{"compound": "CsAg₂Bi intermetallic", "space_group": "R-3m", "method": "HSE06 with spin-orbit coupling", "HSE06 band gap including spin–orbit coupling [eV]": 0.00, "topologically nontrivial band gap calculated with HSE06 [eV]": 0.00}
{"compound": "lithium yttrium platinum germanide (LiYPtGe)", "space_group": "F-43m", "method": "HSE06 with spin-orbit coupling", "HSE06 band gap including spin–orbit coupling [eV]": 0.11, "signed inversion gap at the HSE06 level (positive if normal, negative if inverted) [eV]": -0.46}
{"compound": "bismuth tin telluride (Bi₂Sn₂Te₅)", "space_group": "P-3m1", "method": "HSE06 with spin-orbit coupling", "HSE06 band gap including spin–orbit coupling [eV]": 0.10, "signed inversion gap at the HSE06 level (positive if normal, negative if inverted) [eV]": -0.24, "topologically nontrivial band gap calculated with HSE06 [eV]": 0.10}
{"compound": "SnPo", "space_group": "R-3m", "method": "HSE06 with spin-orbit coupling", "HSE06 band gap including spin–orbit coupling [eV]": 0.00, "signed inversion gap at the HSE06 level (positive if normal, negative if inverted) [eV]": -0.87, "topologically nontrivial band gap calculated with HSE06 [eV]": 0.00}
{"compound": "calcium gold nitride (CaAuN)", "space_group": "P4₂/mmc", "method": "HSE06 with spin-orbit coupling", "HSE06 band gap including spin–orbit coupling [eV]": 0.21, "signed inversion gap at the HSE06 level (positive if normal, negative if inverted) [eV]": 0.21, "topologically nontrivial band gap calculated with HSE06 [eV]": 0.00}
{"compound": "Li₂BaPb intermetallic", "space_group": "F-43m", "method": "HSE06 with spin-orbit coupling", "HSE06 band gap including spin–orbit coupling [eV]": 0.14, "signed inversion gap at the HSE06 level (positive if normal, negative if inverted) [eV]": 0.50, "topologically nontrivial band gap calculated with HSE06 [eV]": 0.00}
{"compound": "rock-salt ThC", "space_group": "Fm-3m", "method": "HSE06 with spin-orbit coupling", "HSE06 band gap including spin–orbit coupling [eV]": 0.00, "signed inversion gap at the HSE06 level (positive if normal, negative if inverted) [eV]": -1.89, "topologically nontrivial band gap calculated with HSE06 [eV]": 0.00}
{"compound": "strontium silver arsenide (SrAg₄As₂)", "space_group": "R-3m", "method": "HSE06 with spin-orbit coupling", "HSE06 band gap including spin–orbit coupling [eV]": 0.00, "signed inversion gap at the HSE06 level (positive if normal, negative if inverted) [eV]": -0.52, "topologically nontrivial band gap calculated with HSE06 [eV]": 0.00}